When C at the O position in monoclinic hafnium oxide (most favourable atomic arrangement for each defect charge) is calculated with DD-r2SCAN (remark: not checked against measurements), the lowest principal value of the force dipole tensor at defect charge q = -2, Fermi level at the top of the valence band (positive when it dilates the crystal) is 6.3 eV, the intermediate principal double-force moment of the defect (elastic dipole, positive = expansive), charge -2, Fermi level at the top of the valence band is 9.4 eV and the largest elastic dipole eigenvalue at charge -2, Fermi energy at the valence-band maximum (positive if the lattice expands) is 17.8 eV. When Ni on Al's site in wurtzite AlN in P63mc (in its lowest form at each charge) is calculated with DFT (r2SCAN) (remark: not checked against measurements), the lowest principal value of the force dipole tensor at defect charge q = 0 (positive when it dilates the crystal) is 1.6 eV, the second-largest principal component of the elastic dipole tensor for charge state 0 (positive if the defect expands the lattice) is 1.6 eV and the P1 in the 0 charge state (elastic dipole principal values ordered P1 ≥ P2 ≥ P3, positive for dilatation of the crystal) is 2.2 eV. When the Ge vacancy complexed with Si at the Ge position in tetragonal germanium dioxide (most favourable atomic arrangement for each defect charge) is calculated with DFT (r2SCAN) (remark: the supercell may bias an open shell's anisotropy; not checked against measurements), the lowest principal value of the force dipole tensor at defect charge q = -3, Fermi level at the top of the valence band (positive when it dilates the crystal) is -4.2 eV, the intermediate principal double-force moment of the defect (elastic dipole, positive = expansive), charge -3, Fermi level at the top of the valence band is 5.3 eV and the largest elastic dipole eigenvalue at charge -3, Fermi energy at the valence-band maximum (positive if the lattice expands) is 9.1 eV. We ran hybrid DFT (HSE06) on C on O's site next to C on O's site in beta-Ga2O3 in C2/m (in its lowest form at each charge) (remark: not checked against measurements) and found that its lowest principal value of the force dipole tensor at defect charge q = +2, Fermi level at the top of the valence band (positive when it dilates the crystal) is 2.6 eV, its intermediate principal double-force moment of the defect (elastic dipole, positive = expansive), charge +2, Fermi level at the top of the valence band is 12.7 eV and its largest elastic dipole eigenvalue at charge +2, Fermi energy at the valence-band maximum (positive if the lattice expands) is 18.7 eV.